Calculated properties

The reaction [C7H6O]* + Mo(CO)6 → [C7H6O]Mo(CO)5* + CO at a full inhibitor layer of benzaldehyde (bound by benzaldehyde → benzaldehyde*; 2.2 per nm²), less one molecule per cell, on TiN(100) (clean surface) (at a gas pressure of 10 Pa, in a 1.78 nm² simulation cell) was studied in transition-state theory on rev-vdW-DF2//r2SCAN+rVV10 (remark: not checked against measurements; with estimated vibrations), where its log10 of the reaction probability per collision (250 °C) equals -3.7.

Tetrakis(tert-butoxo)hafnium adsorbed on a full inhibitor layer of ethanol (bound by EtOH + OH* → C2H5O* + H2O; 5.9 per nm²), less one molecule per cell, on a-HfO2 slab with 6.7 surface OH per nm² (lateral cell area: 1.19 nm²) was studied in optB88-vdW//r2SCAN+rVV10 (remark: not checked against measurements; crowded by its periodic images; one patch of a glass that a learned potential made), where its molecular adsorption energy (negative if bound) equals -1.54 eV.

The reaction Ru(tmm)(CO)3 → Ru(tmm)(CO)2* + CO (Ru(tmm)(CO)3 = tricarbonyl(trimethylenemethane)ruthenium) at a full inhibitor layer of (tert-butyl)(dimethylamino)dimethylsilane (bound by SiMe2(tBu)(NMe2) + H* → SiC6H15* + C2H7N; 0.7 per nm²) on methylated amorphous SiO2 with 2.8 Si-CH3/nm² and 1.4 OH/nm² (model of SiOCH) (at a gas pressure of 10 Pa, in a 1.45 nm² simulation cell) was studied in transition-state theory on rev-vdW-DF2//r2SCAN+rVV10 (remark: not checked against measurements; a spectator ligand has slipped on or left its metal; from a constrained structure, not a true saddle; one patch of a glass that a learned potential made; the constraint may raise the top; the slab may have a lower form; the true top may be higher; with estimated vibrations), where its log10 of the net rate per site in s⁻¹, ignoring competing reactions (150 °C) equals -24.9, its log10 of the net rate per site in s⁻¹, ignoring competing reactions (250 °C) equals -20.2 and its log10 of the net rate per site in s⁻¹, ignoring competing reactions (350 °C) equals -17.0.

Within r2SCAN+rVV10, the reaction Hf(NMe2)4 → C8H23HfN4* + H* (by C-H scission; Hf(NMe2)4 = tetrakis(dimethylamido)hafnium) at a full inhibitor layer of imidazole (bound by imidazole → C3H3N2* + ½ H2; 6.1 per nm²), less one molecule per cell, on pristine W(110) (lateral cell area: 1.48 nm²) (remark: not checked against measurements; a product has no bond to the surface, and might desorb; the inhibitors move aside, over an unknown barrier) is found to have a reaction energy (from the separated reactants to the adsorbed products) of -0.29 eV.